First-principles data

compound, system, functional, remark, log10 k_des (s⁻¹) at 200 °C, log10 k_des (s⁻¹) at 300 °C, log10 k_des (s⁻¹) at 400 °C
chd adsorbed on Mo(110), "chd: 1,3-cyclohexadiene", detailed balance with unit sticking on optB88-vdW//rev-vdW-DF2, the same calculation in rev-vdW-DF2 missed its lab check on binding energies, -8.4, -3.8, -0.6